{"formula": "tetragonal Ca2NbSnO6", "sg": "I4/m, tetragonal", "case": "at 2.5 GPa", "xc": "r2SCAN meta-GGA", "unit-cell parameter a [Å]": 5.573, "unit cell dimension c [Å]": 8.061, "crystal density [g/cm³]": 5.144, "average nearest-neighbor distance [Å]": 2.105, "shortest Nb–X distance (X in the first shell) [Å]": 1.968, "maximum distance from Nb to its first-shell neighbors [Å]": 2.050}
{"formula": "tetragonal InAlP2", "sg": "P-4m2, tetragonal", "xc": "DFT (PBE)", "unit-cell parameter a [Å]": 4.043, "unit cell dimension c [Å]": 5.732, "crystal density [g/cm³]": 3.611, "average nearest-neighbor distance [Å]": 2.442}